formula & symmetry & lab value & functional & remark & result \\
\hline
KLuW$_2$O$_8$ & C2/c, monoclinic & - & PBEsol & - & computed direct gap E$_g$^dir 3.50 eV \\
LaOBr & P4/nmm, tetragonal & - & r2SCAN & - & cohesive energy (E$_c$) 5.99 eV/atom \\
La$_{10}$OSe$_{14}$ & I4$_1$/acd, tetragonal & - & r²SCAN0 & - & heat of formation -2.6 eV/atom \\
Cr$_2$SiO$_4$ & Fddd, orthorhombic & - & HSEsol & - & spin magnetic moment of Cr 2.97 Bohr magnetons \\
Cs$_2$Hg$_6$S$_7$ & P4$_2$nm, tetragonal & - & r²SCAN+D4 & - & heat of formation -0.5 eV/atom \\
Ba$_2$YCu$_3$O$_7$ & Pmmm, orthorhombic & - & RPBE & the same as without the splitting, since it is a metal in RPBE & highest zone-center phonon frequency with LO-TO splitting 535 cm^-1 \\
PdPb$_2$ & I4/mcm, tetragonal & - & HSE06+D3 & - & heat of formation -0.3 eV/atom \\
dioptase (CuSiO$_3$·H$_2$O) & - & formation enthalpy -324.8 kcal/mol for CuSiO3(H2O) (dioptase) & SCAN & - & heat of formation -1.7 eV/atom \\